compound & system & theory & remark & result \\
\hline
amorphous form of InGaZnO$_4$ & In atom (bonded to 5 O at 2.11 to 2.21 Å), no defects, quench #2 & r2SCAN & such values missed their lab check, which had only other elements; a learned potential made the glass & C_Q (e²qQ/h) of ¹¹⁵In 265 MHz; η (EFG) 0.25 \\
amorphous In-Ga oxide (In:Ga = 1:2) & In atom (bonded to 6 O at 2.01 to 2.55 Å), defect-free, quenched sample 1 & HSE06 on r²SCAN geometries & such values missed their lab check, which had only other elements; a learned potential made the glass & C_Q (e²qQ/h) of ¹¹⁵In -254 MHz \\
amorphous In-Zn-O with In:Zn = 1:1 & In atom (bonded to 6 O; 2.34 Å from the defect) at an O vacancy (charge +2; the missing O was bonded to 4 In; nearest metals In at 2.1 Å, In at 2.3 Å, In at 2.3 Å, In at 2.6 Å and Zn at 3.0 Å) & r2SCAN & such values missed their lab check, which had only other elements; a learned potential made the glass & C_Q (e²qQ/h) of ¹¹⁵In 176 MHz; η (EFG) 0.85 \\
amorphous In-Ga-Zn oxide (In:Ga:Zn = 5:1:3) & In atom (bonded to 5 O at 2.05 to 2.27 Å), defect-free, quenched sample 1 & LAK on r²SCAN geometries & such values missed their lab check, which had only other elements; a learned potential made the glass & C_Q (e²qQ/h) of ¹¹⁵In -329 MHz \\